the gas-phase dissociative electron attachment e⁻ + GeCl3(NMe2) → GeCl3 + NMe2⁻ was studied in ωB97M-V//ωB97X-D3(BJ) (remark: not checked against measurements), where its thermodynamic threshold energy at 0 K equals 2.58 eV.
The point defect Si_B in c-BN (charge +1, atom: N with 3 B at 1.57 Å and 1 Si at 1.68 Å, 1.7 Å from the defect) was studied in PBEsol ΔSCF on r2SCAN geometries (remark: such values missed their lab check), where its N 1s BE shift vs. pristine crystal equals 1.00 eV.
Mo(CO)2(NH3)⁺ → Mo(CO)(NH3)⁺ + CO (gas phase) was studied in ωB97M-V//ωB97X-D3(BJ) (remark: not checked against measurements; unsure, as CCSD(T) disagrees; a ground state's spin is unsure), where its ΔE_diss(0 K) equals 0.90 eV.
Within PBE0-D3(BJ)//ωB97X-D3(BJ), Cl⁺ fragment ion production via e⁻ + WCl3 → WCl2 + Cl⁺ + 2e⁻ in the gas phase (remark: not checked against measurements; a ground state's spin is unsure) is found to have a thermodynamic threshold energy at 0 K of 17.41 eV.
Within hybrid DFT (HSE06), N interstitial in a TiN(001)/monoclinic HfO2(010)/TiN(001) stack containing 7.5 additional O per nm² (electrode outer plane, interface 1, 9.4×10¹³/cm²) (remark: one site in one model; not checked against measurements) is found to have an E_form (EF = electrode Fermi level, μ referenced to molecular N2) of 0.67 eV.
The reaction SiH3(NiPr2) → SiH2(NiPr2)* + H* (SiH3(NiPr2) = (diisopropylamino)silane) at a full inhibitor layer of butanethiol (bound by BuSH → C4H9S* + ½ H2; 5.7 per nm²) on bare (0001) face of ruthenium (surface cell area 1.57 nm², p = 10 Pa) was studied in transition-state theory on rev-vdW-DF2//r2SCAN+rVV10 (remark: not checked against measurements; from a constrained structure, not a true saddle; the final products' energy is unknown; with estimated vibrations), where its log10(r_net / s⁻¹) per site at 150 °C, competing reactions neglected equals -59.7, its log10(r_net / s⁻¹) per site at 250 °C, competing reactions neglected equals -48.5 and its log10(r_net / s⁻¹) per site at 350 °C, competing reactions neglected equals -40.8.
Within transition-state theory on ωB97M-V//r2SCAN+rVV10, trimethoxy(phenyl)silane adsorbed on a-SiO2 with a surface OH coverage of 4.1 per nm² (surface cell area 1.45 nm², p = 10 Pa) (remark: not checked against measurements; one patch of a glass that a learned potential made; the slab has a lower form) is found to have a log10 of the equilibrium fractional coverage by the intact molecule at 250 °C, ignoring reactions of -2.1.
Within DFT (r2SCAN), an H atom (neighbours Ga at 1.55 Å (which has 3 O); nearest O at 2.48 and 2.49 Å) at an O vacancy holding one H (charge 0; as H on metal; the missing O was bonded to 2 Ga and 1 Zn; nearest metals Zn at 1.4 Å, Ga at 1.9 Å, Ga at 2.3 Å, Zn at 3.1 Å and Zn at 3.7 Å) in amorphous indium gallium zinc oxide with an atomic ratio of In:Ga:Zn = 1:3:2 (remark: a learned potential made the glass; this form is never the stable one in HSE06) is found to have a s-orbital spin population in the atom's PAW sphere of 0.000 electrons.
gaseous Si(NMe2)3(OH) (name: tris(dimethylamino)(hydroxy)silane) was studied in ωB97X-D3(BJ), where its zero-point energy equals 7.214 eV.
the reaction MoO((CH3)3CN)* → Mo((CH3)3CN)* + O* on Mo(321) was studied in rev-vdW-DF2, where its Mo-O bond length in the transition state (breaking bond) equals 2.42 Å, its abs(ν_imag) at the TS, rigid slab equals 72 cm-1, its net Bader charge of the adsorbate at the transition state equals -1.44 e and its ZPE difference between transition state and initial state equals 0.00 eV.
Within optB88-vdW//rev-vdW-DF2, NO-covered N/Ti-terminated TiN(100) (surface cell area 1.07 nm²) (remark: not checked against measurements) is found to have an E_ads per adsorbate at 16.8 nm⁻² (average, negative = bound) of -1.33 eV.
Cobalt hopping between interstitial positions in Si (path: the lowest for long-range travel, charge +1) was studied in DFT (r2SCAN) (remark: this method missed its lab check), where its lowest principal component of the activation elastic dipole tensor, transition state minus the orientation average of the ground state (positive if the crystal expands) equals 1.7 eV, its second-largest eigenvalue of the migration dipole tensor P_sad − ⟨Pgs⟩, ground state averaged over its orientations, positive sign for dilation equals 2.1 eV and its largest principal value of the saddle-point elastic dipole tensor relative to the orientationally averaged ground-state dipole tensor (positive for lattice expansion) equals 3.9 eV.
A C atom (in C9H9O3Ru; bonded to O and Ru) of the adsorbed product of the step Ru(dmbd)(CO)3 → C9H9O3Ru* + H* (Ru(dmbd)(CO)3 dissociates at a C-H bond of one of the diene's methyls; dmbd = 2,3-dimethylbutadiene) on adsorbate-free Pt (111) facet (adsorption density 0.94 nm⁻²) was studied in r2SCAN+rVV10 (remark: the program warned about the relaxation's electronic state; the product may have lower forms), where its bonded C–O distance equals 1.15 Å, its bonded C–Ru distance equals 1.87 Å and its vertical distance above the highest heavy atom of the adsorbate-free surface equals 3.7 Å.
Within r2SCAN+rVV10, the ligand transfer O* + CCl4 → O-CCl3* + Cl*, which hands Cl to a top In atom (originally bonded to 5 O) on clean In2O3(111) slab with the bixbyite structure (1.78 nm² surface cell) (remark: the ligand ends on another atom) is found to have a ΔE_ZPE for the reaction, from isolated reactants to product of 0.04 eV.
Within rev-vdW-DF2, the band of the O-H stretch of OH bonded to two Hf (one mode per cell) at the reacting site after the step O-H* + HfCl4 → O-HfCl3* + HCl on hydroxylated monoclinic HfO2(-111) with terminal and bridging OH densities of 2.3 and 2.3 nm⁻² respectively (cell area 1.3 nm²) (remark: such values missed their lab check in r2SCAN+rVV10; the product may have lower forms) is found to have a harmonic normal-mode frequency of 3654 cm-1.
the reaction Ti(CH3)2Cp2* → Ti(CH3)2(Cp)* + (Cp)* on Al-terminated Al3Ti(110) was studied in harmonic transition-state theory on RPBE//rev-vdW-DF2 (remark: it probably has a faster way to split; only an estimate, as no saddle converged), where its 300 °C reverse rate constant per site at unit coverages, log10(k/s⁻¹) equals -2.1 and its log10 of the reaction probability per gas-surface collision at 300 °C equals -21.7.
Within ωB97M-V//ωB97X-D3(BJ), gaseous Ru(chd)(CO)2 (name: dicarbonyl(1,3-cyclohexadiene)ruthenium) is found to have a C 2p component of the MO hosting the attached electron after geometry relaxation of the anion of 43 %, a Ru 4d component of the MO hosting the attached electron after geometry relaxation of the anion of 29 %, a Ru 5s component of the MO hosting the attached electron after geometry relaxation of the anion of 9 %, an O 2p component of the MO hosting the attached electron after geometry relaxation of the anion of 8 %, a share of the attached electron's orbital in the relaxed anion not accounted for by the isolated atoms' occupied shells of 7 % and an RMS radius of the excess-electron orbital in the relaxed anion of 2.1 Å.
Within r2SCAN (VASP), Ge_Ga at the (110) APB in cubic GaP (F-43m, cubic) (after in-plane rigid-body translation from the ideal configuration, in the +1 charge state) is found to have a Bader charge on Ge at the site closest to the fault plane of 0.4 e, a d_min(Ge–P) at the site closest to the fault plane of 2.343 Å, an off-center displacement of Ge at the site closest to the fault plane of 0.01 Å, a net atomic charge of Ge from Bader analysis, far from the fault of 0.7 e, a d_min(Ge–P) far from the fault of 2.344 Å and a Ge off-site displacement (far from the fault plane) of 0.01 Å.
A Ga atom (bonded to 5 O at 1.88 to 1.97 Å) in amorphous InGaZnO4 with a low mass density of 5.24 g cm⁻³ (no defects, quench #8) was studied in r2SCAN with semicore states (remark: such values missed their lab check; a learned potential made the glass), where its ⁷¹Ga C_Q equals 10.5 MHz.
the gas-phase dissociative electron attachment e⁻ + CF2CFCF2 → CF2CFCF⁻ + F (parent molecule: pentafluoroallyl radical) was studied in r2SCAN-D4//ωB97X-D3(BJ) (remark: not checked against measurements), where its thermodynamic threshold energy at 0 K equals 2.98 eV.
F migration by the interstitial mechanism in Ni2Si (Pnma) (in the fastest direction, along [010], under 1 bar of F2, as if the solution stayed dilute and no compound formed) was studied in r2SCAN + harmonic transition-state theory (remark: not checked against measurements), where its log₁₀ of the permeability Φ (atoms m⁻¹ s⁻¹) at 100 °C equals -1.8, its log₁₀ of the permeability Φ (atoms m⁻¹ s⁻¹) at 400 °C equals 6.8 and its log₁₀ of the permeability Φ (atoms m⁻¹ s⁻¹) at 800 °C equals 10.9.
Within PBE0-D3(BJ) on r2SCAN+rVV10 geometries, one CH4 molecule in hydrogenated amorphous silicon nitride (SiN:H) with 20% H (modelled as Si44N62H26) (at one cell's lowest site, centred 2.72 Å from the nearest atom of the undisturbed glass, closest contact H to H 2.21 Å) (remark: not checked against measurements; the glass is a bond-switching model) is found to have an E_sol (vs. free gas, < 0 if bound) of -0.48 eV.
wurtzite Al0.67Sc0.33N with B on 16.7% of the cation sites (stress-free, one quasi-random Al24Sc16B8N48 cell, single domain) was studied in hybrid DFT (HSE06) (remark: the same calculation in r2SCAN+rVV10 missed its lab check), where its d33 equals 21.1 pm/V, its d31 equals -7.4 pm/V, its d15 equals -1.9 pm/V and its film piezoelectric modulus d33,f under substrate clamping, along c equals 12.14 pm/V.
The point defect Ti_Ga in monoclinic Ga2O3 (q = +1 defects on Ga(oct) sites at 1E20/cm³, excl. free-carrier scattering) was studied in HSE06 (partly with r2SCAN force constants) + T-matrix and Boltzmann transport (remark: the same calculation in r2SCAN missed its lab check on dopants that give free carriers; the defect's scattering is probably a little low; the change in the bonds probably reaches beyond the atoms calculated), where its ⟨τph-def⁻¹⟩ at 1.5 THz (IFC perturbation only) equals 0.32 ns⁻¹, its ⟨τph-def⁻¹⟩ at 2 THz (IFC perturbation only) equals 1.6 ns⁻¹, its ⟨τph-def⁻¹⟩ at 3 THz (IFC perturbation only) equals 11 ns⁻¹, its ⟨τph-def⁻¹⟩ at 4 THz (IFC perturbation only) equals 45 ns⁻¹ and its ⟨τph-def⁻¹⟩ at 6 THz (IFC perturbation only) equals 26 ns⁻¹.
Within DFT (r2SCAN), vacancy-mediated cobalt diffusion in trigonal Ta2N (P-31m, trigonal) (substitutional on the Ta site, paired with V_Ta) (remark: not checked against measurements; a lower path may be missing; activation energies built on it missed their lab check) is found to have an activation energy for migration within the (001) plane of 3.22 eV, an upper bound on the barrier to 3D long-range migration, Em of 3.34 eV and a highest saddle-point energy for solute jumps, relative to the most stable solute–vacancy pair of 1.45 eV.
Within ωB97M-V//ωB97X-D3(BJ), gaseous IrMeCl2 (name: dichloro(methyl)iridium) is found to have an Ir(5d) character of the hole left by vertical ionisation of 75 %, an Ir(6s) character of the hole left by vertical ionisation of 19 %, a Cl(3p) character of the hole left by vertical ionisation of 4 % and an RMS radius of the orbital vacated by vertical ionization of 1.3 Å.
Within DFT (r2SCAN), an In atom (bonded to 5 O and 1 H; to 6 O without the defect; 2.22 Å from the defect) at an O vacancy holding one H (charge +1; as H on metal; the missing O was bonded to 3 In and 1 Ga; nearest metals Ga at 1.8 Å, In at 2.2 Å, In at 2.3 Å, In at 2.3 Å and In at 3.4 Å) in amorphous indium gallium zinc oxide with an atomic ratio of In:Ga:Zn = 5:1:3 (remark: not checked against measurements; a learned potential made the glass; without the cell's charged background, about 0.2 eV higher per unit of positive charge; with the core hole its sign may differ) is found to have an In 1s XPS binding energy shift (initial-state approximation) referenced to the mean of all In sites in the defect-free film of 0.28 eV and an initial-state contribution to the In 1s binding energy shift, referenced to the same atom with no defect present of 0.35 eV.
Within HSE06-D3(BJ)//r2SCAN+rVV10, the reaction HfCl3* → HfCl2* + Cl* (further dissociation; following HfCl4 → HfCl3* + Cl*; the grafted Hf is bonded to three O of the surface) on clean ZnO(10-10) (wurtzite) (1.34 nm² surface cell) (remark: not checked against measurements) is found to have a reaction energy of -0.47 eV and a ΔEr to the product at the lowest-energy site found of -1.89 eV.
Slip by 1/6[11-2] on (111) in ZnTe (F-43m) (in the glide set, under 2% tensile biaxial strain in the plane) was studied in DFT (r2SCAN) (remark: not checked against measurements), where its unstable stacking-fault energy, relaxed only along the normal equals 554 mJ/m², its normalized displacement at the GSFE curve maximum, with atoms relaxed only normal to the fault plane equals 0.5, its ideal shear strength (atoms relaxed only normal to the slip plane) equals 7.32 GPa and its generalized stacking fault energy (GSFE) at the end of the slip path, relaxed only normal to the fault plane equals 31.0 mJ/m².
Within harmonic transition-state theory on optB88-vdW//rev-vdW-DF2, the Al(C2H5)Cl2* fragmentation step giving AlCl2* + C2H5* on a NiAl(110) slab with an Al/Ni mixed termination (remark: the same calculation in rev-vdW-DF2 missed its lab check on barriers) is found to have a base-10 logarithm of the forward reaction rate constant in s⁻¹ at 200 °C of 5.0, a base-10 logarithm of the forward reaction rate constant in s⁻¹ at 300 °C of 6.3, a base-10 logarithm of the forward reaction rate constant in s⁻¹ at 400 °C of 7.2, a 300 °C reverse rate constant per site at unit coverages, log10(k/s⁻¹) of 10.3 and a log10 of the reaction probability per gas-surface collision at 300 °C of 0.0.
ZB Ga0.75Sc0.25N containing 8.33% indium (cation basis) (0 GPa, Ga32Sc12In4N48 quasirandom supercell, single configuration) was studied in r2SCAN+rVV10, where its effective coordination number around N equals 3.9 and its average first-shell bond length of N equals 1.994 Å.
Within rev-vdW-DF2, dissociation of adsorbed SiCl2 into SiCl* and Cl* on Si-terminated NiSi2(111) (remark: not checked against measurements) is found to have a reaction energy E_rxn, non-interacting separate adsorbates of -0.21 eV.